DFT results

Within r2SCAN meta-GGA, an O atom (bonded to 1 Ga and 2 Zn; 2.94 Å from the defect) at an O vacancy holding one H (charge +1; as H on metal; the missing O was bonded to 2 Ga and 1 Zn; nearest metals Ga at 1.6 Å, Zn at 1.9 Å, Ga at 2.1 Å, Zn at 3.4 Å and Zn at 3.7 Å) in a-Ga-Zn-O (cation ratio Ga:Zn = 2:1) (remark: not checked against measurements; a learned potential made the glass; without the cell's charged background, about 0.2 eV higher per unit of positive charge; with the core hole its sign may differ) is found to have a ΔE_B(O 1s, initial state) with respect to the pristine-film O average of -0.51 eV and an initial-state O 1s core-level binding energy shift relative to the same atom in the defect-free structure of -0.12 eV.
The recoil ejection of Ti from the surface of TiN(100) with O on N sites, 11.2 per nm², starting from the bare surface (one trajectory with 5.955 eV imparted along the outward normal to Ti lying 0.88 Å below the uppermost atom and held to the surface by 5 Ti-O bonds, 0.71 nm² surface cell at 0 K) was studied in r²SCAN molecular dynamics, where its local magnetic moment in the atomic spheres of the Ti at 117.3 fs equals 2.45 μ_B, its local magnetic moment in the atomic spheres of the Ti at 153.79 fs equals 2.50 μ_B and its local magnetic moment in the atomic spheres of the Ti at 198.7 fs equals 2.51 μ_B.
Within PBEsol ΔSCF on HSE06+D3(BJ) geometries, an O atom (bonded to 1 H at 0.96 Å and 3 Hf at 2.22 to 2.33 Å; bonded to the added H; 6.0 Å into the amorphous HfO2 from the interface) at interstitial H (charge +1; 5.8 Å into the amorphous HfO2 from the interface) in a stack of a-HfO2 on monolayer WS2 (remark: atoms' shifts narrowly missed their lab check; one small model of the interface) is found to have an O 1s CLS vs. mean BE inside defect-free a-HfO2 of 1.75 eV, an O 1s ΔBE (initial-state part, ref. mean BE inside a-HfO2 without the defect) of 1.05 eV and an O 1s binding energy shift arising from final-state effects, relative to the average line inside the amorphous HfO2 in the absence of the defect of 0.70 eV.
Within r2SCAN meta-GGA, a Zn atom (bonded to 5 O; 3.62 Å from the defect) at an O vacancy (charge +2; the missing O was bonded to 1 In and 3 Zn; nearest metals Zn at 2.3 Å, In at 2.3 Å, Zn at 2.6 Å, Zn at 2.7 Å and Zn at 2.7 Å) in a-In-Zn-O (cation ratio In:Zn = 1:3) (remark: not checked against measurements; a learned potential made the glass; without the cell's charged background, about 0.2 eV higher per unit of positive charge; with the core hole its sign may differ) is found to have a ΔE_B(Zn 1s, initial state) with respect to the pristine-film Zn average of 0.16 eV and an initial-state Zn 1s core-level binding energy shift relative to the same atom in the defect-free structure of -0.06 eV.